{"compound": "decomposition of surface-bound BH3 to surface-bound BH2 and H on Ru(0001) with 11.8 coadsorbed O atoms per nm²", "system": "slab area 1.02 × 10⁻¹⁴ cm² per cell", "method": "harmonic transition-state theory on rev-vdW-DF2", "remark": "this method missed its lab check on clean surfaces' barriers; any barrier to entering the layer is left out", "log10 of the unblocked reaction probability per gas-surface encounter at 300 °C (no blocking by the layer)": 0.0}
{"compound": "the reaction MoO2Cl2* → MoOCl2* + O* on Mo(321) precovered with 7.2 CO per nm²", "system": "1.11 nm² cell", "method": "harmonic transition-state theory on r2SCAN+rVV10//rev-vdW-DF2", "remark": "the same calculation in rev-vdW-DF2 missed its lab check on clean surfaces' barriers; the layer rearranges into a higher form than its reference, and a lower one may exist; may be too fast, as any rise to the separated fragments isn't counted", "log10 of the unblocked reaction probability per gas-surface encounter at 300 °C (no blocking by the layer)": 0.0}
{"compound": "dissociation of adsorbed N2H4 into 2 adsorbed NH2 on Rh(111) at a Cp precoverage of 1.3 nm⁻²", "system": "slab area 1.57 × 10⁻¹⁴ cm² per cell", "method": "harmonic transition-state theory on RPBE//rev-vdW-DF2", "remark": "any barrier to entering the layer is left out", "log10 of the unblocked reaction probability per gas-surface encounter at 300 °C (no blocking by the layer)": -3.6}